DFT-PBE run on D022 TiAl3, -0.75% biaxial strain in the (001) plane finished: density of states within about 0.2 eV of the Fermi level = 0.411 states/eV per atom, mean Fermi velocity = 4.818 10⁵ m/s, energy relative to the unstrained cell = 1.338 meV/atom, mean in-plane stress, positive in tension = -2.035 GPa
SCAN run on AlB3P4 (P-43m) (remark: doubtful: it includes the strain energy of another functional's geometry) finished: formation energy = -0.3 eV per atom
DFT-r2SCAN run on IrRhAg2 (P3m1) finished: elastic Debye temperature = 295.5 K
PET-MAD-S 1.6 (machine-learned potential) run on α-Ta2C (P-3m1), -3.6% biaxial strain in the (0001) plane finished: lowest optical phonon at the zone centre (negative if imaginary) = 122.8 cm⁻¹
PET-OMAD-S (machine-learned potential) run on ordered Sr0.5Ca0.5Ga4 (Cmmm) finished: volume = 20 Å³ per atom
DFT-PBE run on Mo1 P3 Ta1 Ti1 (P3m1) finished: computed band gap = 0.0 eV
DFT-PBEsol run on AlWMoNi (F-43m) finished: density = 10.85 g/cm³, mean distance to the nearest neighbour = 2.629 Å, lattice constant a = 6.071 Å, mean distance from the Al site to its 8 nearest neighbours = 2.629 Å
DFT-PBEsol run on ordered HgSe0.25Te0.75 (P-4m2) finished: lattice constant a = 4.554 Å, lattice constant c = 12.79 Å, density = 7.912 g/cm³, mean distance to the nearest neighbour = 2.769 Å